Calculated properties

bare W(110) surface, reaction Hf(NMe2)4 → C8H23HfN4* + H* (by C-H scission; Hf(NMe2)4 = tetrakis(dimethylamido)hafnium) at a full inhibitor layer of methoxytrimethylsilane (bound by SiMe3(OMe) → SiC4H11O* + ½ H2; 2.7 per nm²), less one molecule per cell,, cell footprint 1.48 nm², gas pressure set to 10 Pa
functional: transition-state theory on rev-vdW-DF2//r²SCAN+rVV10
remark: not checked against measurements; its electronic state is in doubt; with estimated vibrations
Arrhenius activation energy of the reaction from the adsorbed state (250 °C): 0.55 eV
log10 of the rate constant of the reaction from the adsorbed state in s⁻¹ (250 °C): 3.3

SiO2 on Si(111), Si atom (bonded to 1 H at 1.49 Å and 3 Si at 2.34 to 2.35 Å; 0.8 Å into the Si from the interface) in a stack
functional: HSE06 ΔSCF
remark: atoms' shifts narrowly missed their lab check; one small model of the interface; the frozen core made Si's shifts 12% too large in test molecules
core-level Si 2p binding-energy shift (relative to the mean line inside the Si): 0.05 eV

TaN (space group P-6m2), W migration by the vacancy mechanism, on Ta's site, paired with a vacancy of Ta
functional: DFT-r2SCAN
Bader charge of W (at the transition state): 1.39 e
magnetic moment of W (at the transition state): 0.01 μB
relaxation volume (at the transition state): -2.5 Å³
shortest W-N distance (at the transition state): 2.12 Å

asymmetric 54.0° grain boundary (-2 -11 8)/(-4 -1 2) (Σ63) in fcc Cu
functional: DFT-r2SCAN
excess volume per area: 0.23 Å
shortest Cu-Cu distance: 2.27 Å

dissociation of CCCCC* into CCCC* and C* on Ni-terminated δ-Ni₂Si(100) (lattice parameters b < a < c)
functional: harmonic transition-state theory on optB88-vdW//rev-vdW-DF2
remark: the same calculation in rev-vdW-DF2 missed its lab check on barriers
log10 of the forward rate constant in s⁻¹ (200 °C): -3.3
log10 of the forward rate constant in s⁻¹ (300 °C): -0.4
log10 of the forward rate constant in s⁻¹ (400 °C): 1.6
log10 of the backward rate constant in s⁻¹ (300 °C, per site at unit coverages): 6.2

amorphous SiO2 with 4.1 OH per nm², reaction Ru(tmm)(CO)3 → Ru(tmm)(CO)2* + CO (Ru(tmm)(CO)3 = tricarbonyl(trimethylenemethane)ruthenium) at a full inhibitor layer of 1,2,4-triazole (bound by triazole + OH* → C2H2N3* + H2O; 3.4 per nm²), less one molecule per cell,, 1.45 nm² cell
functional: rev-vdW-DF2//r²SCAN+rVV10
remark: not checked against measurements; one patch of a glass that a learned potential made; the slab has a lower form
transition-state energy (relative to the separated reactants): 1.41 eV
activation barrier (from the adsorbed state): 2.02 eV
shift of the transition-state energy by the inhibitor (inhibited less uninhibited surface, each at its best site): 0.32 eV
reaction energy (from the separated reactants to the adsorbed products): 1.14 eV
reaction energy (from the separated reactants to the separated products): 1.38 eV

gas-phase dissociation AlCl2(hfac) → AlCl(hfac) + Cl, hfac: hexafluoroacetylacetonato
functional: r²SCAN-D4//ωB97X-D3(BJ)
remark: not checked against measurements
bond dissociation energy at 0 K: 4.50 eV

the reaction IrF6(g) + 3 CH3CH2I(g) → Ir(s) + 3 C2H2(g) + 6 HF(g) + 3 HI(g)
functional: ωB97M-V with measured sublimation enthalpies
remark: this method missed its lab check
reaction enthalpy at 298 K: 1.09 eV

the aqueous cleavage of the Ge-O bond of GeF3-OSiH3 (a cluster model of SiGe's oxide) by water, 3 further explicit waters, in pure water, associative path
functional: ωB97M-V/SMD//B3LYP-D4
remark: this method missed its lab check
Gibbs energy of the fourth transition state relative to the separated reactants (Ge-O breaks, 25 °C): -4.6 kJ/mol
Gibbs energy of the product complex relative to the separated reactants (25 °C): -22.3 kJ/mol

gaseous GaCl2(NHMe2), name: dichloro(dimethylamine)gallium
functional: ωB97M-V//ωB97X-D3(BJ)
remark: not checked against measurements
adiabatic electron affinity: 2.34 eV

clean Si(001)-(2×1) apart from the reaction site, reaction PHC(CH3)3* → PH* + H* + CH2C(CH3)2(g) (β-hydride elimination; the group's β H atom goes to a surface Si atom that is three or more bonds from its site) at the two atoms of one dimer (Si-PHC(CH3)3 and Si-H), in-plane supercell area 2.36 nm²
functional: rev-vdW-DF2//r²SCAN+rVV10
remark: not checked against measurements; the surface rearranged as it relaxed
activation barrier: 1.66 eV
reverse barrier (from the adsorbed products): 1.31 eV

ion-pair production in the gas phase (e + BHBr → BH⁺ + Br⁻ + e)
functional: B2GP-PLYP-D3(BJ)//ωB97X-D3(BJ)
remark: not checked against measurements
thermochemical threshold energy at 0 K: 9.99 eV

monoclinic zirconia (space group P2₁/c), native Zr interstitial (Zrᵢ), charge +3, spin 1/2, about C1 symmetry, nucleus: Zr with 7 O at 2.03 to 2.38 Å and 1 Zr at 2.57 Å, part of the defect and with the most spin
functional: DD-PBE0 on HSE06 geometries
remark: hardly checked against measurements for such a metal; the orbital term is left out, and may be large; the isotropic part lacks core polarization
axial ⁹¹Zr hyperfine coupling b (A∥ = a + 2b): -18.6 MHz

a free-standing (001) film of 2 cation layers cut from polar orthorhombic (Pca21) HfO2, polar axis c, with 1 × (OH⁻ added on the positive face and H⁺ added on the negative face) per 26 Å² cell
functional: r²SCAN on r²SCAN+rVV10 geometries
remark: not checked against measurements
surface energy (mean of both faces, relative to the crystal and free H2O at 0 K): 1.2 J/m2
energy relative to the bulk monoclinic (P21/c) phase and free H2O at 0 K: 1076.2 meV per cation
energy of the crystal that it was cut from relative to the bulk monoclinic (P21/c) phase: 61.7 meV per cation

the gas-phase reaction SnMe3(NH2) → SnMe2(NH2) + Me
functional: a collision-limit estimate on ωB97M(2)//PBE0-D3(BJ)
remark: not checked against measurements
log10 of an upper bound on the high-pressure rate constant in s⁻¹ (200 °C): -13.7
log10 of an upper bound on the high-pressure rate constant in s⁻¹ (300 °C): -8.2
log10 of an upper bound on the high-pressure rate constant in s⁻¹ (400 °C): -4.3

gas-phase reaction Ga(NH2)(NMe2)2 → Ga(NMe2)2 + NH2
functional: PBE0-D3(BJ)
remark: not checked against measurements
bond dissociation enthalpy at 298 K: 355.6 kJ/mol
reaction entropy at 298 K and 1 bar: 161 J/(mol K)

one Sb atom on free-standing graphene with a four-atom vacancy (one C plus its three nearest neighbours removed) whose 6 rim atoms each carry one H
functional: rev-vdW-DF2 on r²SCAN+rVV10 geometries
remark: not checked against measurements
barrier to pass through the sheet from where it lands: 0.98 eV
barrier to pass through the sheet from its deepest site: 1.26 eV

AlMe2Cl adsorbed on a free monolayer of MoSe2, molecular adsorption, coverage 0.66 nm⁻²
functional: RPBE-D3//r²SCAN+rVV10
remark: not checked against measurements; counts from the monomer, though the vapour can be largely dimers
adsorption energy (negative if bound): -0.66 eV

H-occupied O vacancy in amorphous In-Ga oxide with In:Ga = 3:1, average over sites
functional: DFT-r2SCAN
remark: a learned potential made the glass; not checked against measurements; the RPA puts such levels lower in energy; leaves out sites that trap nothing, so probably too deep for the whole film; some of its traps are shallow in r2SCAN, and may ionise in a larger cell
transition level below conduction band (+1/-1): -1.13 eV
transition level below conduction band (+1/-1, after any downhill hop at each charge): -1.34 eV

near-interface oxygen vacancy at the Al₂O₃/In₀.₅Ga₀.₅As(001) interface with cation termination, 2.0 Å into the amorphous Al2O3 from interface 1, the upper cation-terminated (001) face of In0.5Ga0.5As against Al2O3, total charge +1, reaction: H in the O vacancy → the vacancy + H on a nearby anion
functional: HISS
remark: one path at one site in one model; the reactants have a lower arrangement; not checked against measurements
forward barrier: 0.72 eV

In-Zn-O in the amorphous phase (In:Zn at. ratio 5:1), O atom (bonded to 2 In and 2 Zn; 3.80 Å from the defect) at an O vacancy (charge +2; the missing O was bonded to 3 In and 1 Zn; nearest metals Zn at 2.5 Å, In at 2.6 Å, In at 2.7 Å, In at 2.7 Å and In at 3.0 Å)
functional: HSE06 on r²SCAN geometries
remark: such values missed their lab check; a learned potential made the glass
quadrupole coupling C_Q of ¹⁷O: -3.39 MHz

O vacancy near the interface of monoclinic HfO₂(001) on amorphous SiO₂, distance from interface 2 into m-HfO₂: 1.7 Å, site bonded to 3 hafnium atoms
functional: HISS
remark: one site in one model; not converged with the cell's size; the same calculation in HSE06 missed its lab check
transition level above valence band of monoclinic HfO2 (+2/+1): 4.76 eV

In-Zn-O in the amorphous phase (In:Zn at. ratio 1:3), In atom (bonded to 6 O at 2.15 to 2.26 Å), non-defective cell, melt-quench realization 3
functional: DFT-r2SCAN
remark: such values missed their lab check, which had only other elements; a learned potential made the glass
quadrupole coupling C_Q of ¹¹⁵In: 121 MHz
field-gradient asymmetry η: 0.59

elementary step CCHCHCHCH(C)O* + * → CCHCCHCH(C)O* + H* on Ru(10-15)
functional: optB88-vdW//rev-vdW-DF2
remark: not checked against measurements
reaction energy (each species adsorbed separately): 0.46 eV

TiCl4 adsorbed on bare ZrN(100), coverage 0.73 per nm², intact
functional: r²SCAN+rVV10
shortest bond from adsorbate Cl to surface Zr: 2.59 Å
shortest bond from adsorbate Ti to surface N: 2.01 Å
largest change in Ti-Cl bond length on adsorption: 0.281 Å

nickel monoaluminide (space group Pm-3m), [1-10] step on the (110) surface, (4 4 -1) vicinal, 11.4 Å terraces, step height 1 layer, no reconstruction, 2nd-lowest-energy edge termination (PBEsol, midpoint μ), min. CN = 7 at Ni, Al deficit 0.5 atoms/period vs bulk + terraces, reported site: Ni with CN = 13 (r_cut = 2.98 Å)
functional: DFT-PBEsol
outward displacement from the bulk site (normal to the vicinal surface): 0.08 Å
mean change in its bond lengths from the bulk: 0.3 %
centre of its occupied d states (relative to the Fermi level): -2.04 eV

otherwise uncovered Si(001)-2×1 surface, one Ge atom buried just below the reacting site, reaction H* + H* → H2(g) (recombinative desorption) at the two atoms of one dimer (Si-H and Si-H), in-plane supercell area 2.36 nm²
functional: transition-state theory on RPBE//r²SCAN+rVV10
remark: r2SCAN+rVV10 missed its lab check on barriers
log10 of the rate constant of crossing the barrier in s⁻¹ (400 °C): -3.4
log10 of the rate constant of crossing the barrier in s⁻¹ (600 °C): 0.5
log10 of the rate constant of crossing the barrier in s⁻¹ (800 °C): 2.9
log10 of the rate constant of crossing the barrier in s⁻¹ (1000 °C): 4.6

gaseous RhF5, 10 Pa in 100 Pa of N2
functional: unimolecular rate theory on PBE0-D3(BJ)
remark: the same calculation in ωB97M-V missed its lab check on main-group rates
log10 of an upper bound on the total one-step unimolecular decomposition rate in s⁻¹ (100 °C): -4.5
log10 of an upper bound on the total one-step unimolecular decomposition rate in s⁻¹ (200 °C): -0.9
log10 of an upper bound on the total one-step unimolecular decomposition rate in s⁻¹ (300 °C): 1.3
log10 of an upper bound on the total one-step unimolecular decomposition rate in s⁻¹ (400 °C): 2.7
temperature at which an upper bound on the total one-step unimolecular decomposition rate reaches 0.01 s⁻¹: 165 °C

amorphous InGaZnO4 (cooled at 3 K/ps), Zn atom (bonded to 5 O; to 4 O without the defect; 2.47 Å from the defect) at interstitial H (charge -1; as a hydroxyl; nearest metals Ga at 2.4 Å, Ga at 2.4 Å, Zn at 2.5 Å, In at 3.1 Å and In at 3.2 Å)
functional: HSE06 on r²SCAN geometries
remark: such values missed their lab check; a learned potential made the glass; metals trap two of the electrons, and in HSE06 such forms are almost never as stable as charge +1; includes a lasting rearrangement of the glass
quadrupole coupling C_Q of ⁶⁷Zn: 15.8 MHz

monoclinic (P21/c) HfO2 with Y on 12.5% of the cation sites and Ta on 12.5% of the cation sites, stress-free, one quasi-random Hf24Y4Ta4O64 cell
functional: HSE06 on r²SCAN+rVV10 geometries
remark: not checked against measurements
energy relative to the polar Pca21 phase: -48.8 meV per formula unit

tetragonal rutile tin dioxide, Nb substitutional on Sn (Nb_Sn), in the q = +1 charge state
functional: DFT-HSE06
on-site force constant of Nb (softest direction): 18.9 eV/Å²
on-site force constant of Nb (intermediate direction): 24.0 eV/Å²
on-site force constant of Nb (stiffest direction): 32.6 eV/Å²

gas-phase reaction V(NEtMe)4 + HF → VF(NEtMe)3 + HNEtMe
functional: ωB97M-V//PBE0-D3(BJ)
remark: not checked against measurements; the reactants first form a complex; the barrier from the reactants' complex may be much higher
activation enthalpy at 298 K (one step, from separated reactants): -34.1 kJ/mol
Gibbs energy of activation at 298 K and 1 bar (one step, from separated reactants): 16 kJ/mol
Gibbs energy of activation at 500 K and 1 bar (one step, from separated reactants): 50 kJ/mol
Gibbs energy of activation at 700 K and 1 bar (one step, from separated reactants): 83 kJ/mol